| Compound | Symmetry | Case | Theory | Remark | Result |
|---|---|---|---|---|---|
| Ca$_2$IrB | R3m, rhombohedral | - | rSCAN | - | volume 23 Å³/atom |
| MoBiAs | C2/m, monoclinic | - | PBEsol | - | energy of formation 0.1 eV/atom |
| RhPt$_3$ | I4/mmm, tetragonal | - | r²SCAN | - | resistivity from phonons at 300 K (in the basal plane) 11.98 μΩ cm; resistivity from phonons at 300 K (along c) 14.79 μΩ cm; electron-phonon coupling constant λ 0.658; electrons' mean free path at 300 K 3.847 nm |
| CaMg$_3$Ge$_8$ | R$\bar{3}$m, rhombohedral | - | PBEsol | - | energy of formation -0.2 eV/atom |
| AgCu2Pt | Ama2 | - | PBEsol | - | volume 14 Å³/atom |
| LaInTe2 | R3m | +1% uniaxial strain along [11-20] | PET-MAD-S 1.6 (machine-learned potential) | - | volume 39 Å³/atom |
| Rh$_4$Zn$_3$Al | I4/mmm, tetragonal | - | SevenNet-l3i5 (machine-learned potential) | - | lowest optical phonon at the zone centre (negative if imaginary) 118.9 cm⁻¹ |
| In$_2$AlGaS$_4$ | C2, monoclinic | - | HSE06 | doubtful: it includes the strain energy of another functional's geometry | energy of mixing from InAlS2 and InGaS2 in the P-1 structure 1.127 meV/atom |
| CsK$_2$Cu$_3$As$_2$ | R$\bar{3}$m, rhombohedral | 4 GPa | r²SCAN | - | lowest optical phonon at the zone centre (negative if imaginary) 68.66 cm⁻¹ |
| ScMoCr4 | F-43m | - | LDA | - | volume 13 Å³/atom |
| Zr$_4$NiSi | I422, tetragonal | - | r²SCAN | - | energy of formation -0.5 eV/atom |
| MgSi | Pnma, orthorhombic | - | vdW-DF-cx | - | volume 19 Å³/atom |
| HgCd3S2Te2 | P3m1 | - | Stillinger-Weber (force field) | - | shear modulus (Hill average) 23.59 GPa; Young's modulus (Hill average) 60.87 GPa; elastic constant C11 76.18 GPa; elastic constant C12 31.46 GPa; elastic constant C13 32.32 GPa; elastic constant C33 92.91 GPa |
| Pb4SnS4Se | R3m | - | SevenNet-l3i5 (machine-learned potential) | - | shear modulus (Hill average) 22.80 GPa; Young's modulus (Hill average) 59.51 GPa; elastic constant C11 80.08 GPa; elastic constant C12 32.61 GPa; elastic constant C13 40.94 GPa; elastic constant C33 68.92 GPa |
| SrMg5Sb4 | P-3m1 | - | PBEsol | - | bulk modulus 43 GPa |
| SnZrI$_5$Cl | P1, triclinic | - | PET-OMAD-S (machine-learned potential) | - | volume 37 Å³/atom |
| In$_2$GaAsSb$_2$ | P3m1, trigonal | (0001)-plane biaxial strain: +0.75% | r²SCAN | - | energy relative to the unstrained cell 1.156 meV/atom; mean in-plane stress, positive in tension 0.789 GPa |
| BaLaPd$_2$P$_2$ | P$\bar{3}$m1, trigonal | - | PBEsol | - | elastic constant C33 130.1 GPa; elastic constant C44 34.47 GPa; Drude plasma energy (mean over directions) 3.462 eV; Drude plasma energy (in the basal plane) 4.213 eV; Drude plasma energy (along c) 0.685 eV; resistivity times mean free path, ρλ (mean over directions) 26.50 10⁻¹⁶ Ω m² |
| Ti$_2$Ge | P4/nmm, tetragonal | - | PBEsol | - | resistivity from phonons at 300 K (in the basal plane) 33.44 μΩ cm; resistivity from phonons at 300 K (along c) 81.94 μΩ cm; electron-phonon coupling constant λ 0.487; electrons' mean free path at 300 K 3.493 nm |
| CaSc$_2$O$_4$ | Fd$\bar{3}$m, cubic | - | PBEsol | - | calculated smallest direct gap 3.988 eV |
| CaF2-type NiSi$_2$ | - | (110)-plane biaxial strain: +0.75% | LDA | - | lowest optical phonon at the zone centre (negative if imaginary) 308.2 cm⁻¹ |
| AgRhSnS4 | Imma | - | PBEsol | without LO-TO splitting | top optical phonon 378 cm-1 |
| Ti$_2$Pt | I4/mmm, tetragonal | - | MS2 | doubtful: it includes the strain energy of another functional's geometry | energy of formation -0.7 eV/atom |
| SrPbF$_6$ | R$\bar{3}$, rhombohedral | - | PBEsol+D3(BJ) | doubtful: it includes the strain energy of another functional's geometry | energy of formation -2.7 eV/atom |
| Tl$_2$TaSI$_5$ | I4mm, tetragonal | - | PBEsol | doubtful | hole mass (harmonic mean over directions) 0.737 m_e |
| Cs$_2$CaI$_3$Cl | Immm, orthorhombic | - | LDA | - | elastic Debye temperature 114.2 K |
| Fr$_4$K$_2$I$_5$Br | C2/m, monoclinic | - | HSE06 | doubtful: it includes the strain energy of another functional's geometry | energy of mixing from Fr2KI3 and Fr2KBr3 in the P-3m1 structure 1.720 meV/atom |
| HfNbSi$_2$C$_4$ | P3m1, trigonal | (0001)-plane biaxial strain: -1.5% | r²SCAN | - | lattice constant a 3.223 Å; lattice constant c 11.04 Å; density 6.280 g/cm³; mean distance to the nearest neighbour 1.966 Å; shortest distance from C to its first shell of neighbours 1.879 Å; longest distance from C to its first shell of neighbours 2.079 Å |
| K$_3$RbGe$_2$As$_4$ | Cm, monoclinic | -2% axial strain in the [100] direction | PBEsol | without LO-TO splitting | top optical phonon 270 cm-1 |
| Ag4CuGaAs (silver copper gallium arsenide) | P4/mmm | - | SevenNet-0 (machine-learned potential) | doubtful: it relaxed to a cell whose proportions differ from the given one's by over 8%; without LO-TO splitting | top optical phonon 158 cm-1 |
| SrCaMgPSb | Cmc2$_1$, orthorhombic | keeping the SrCaMgAsSb lattice | HSE06 | - | calculated smallest direct gap 1.716 eV |
| FePd$_2$Pt | P4/mmm, tetragonal | - | PBEsol+DMFT | - | largest lasting moment of a d shell in the paramagnet 2.961 μB; largest instantaneous moment of a d shell 3.083 μB |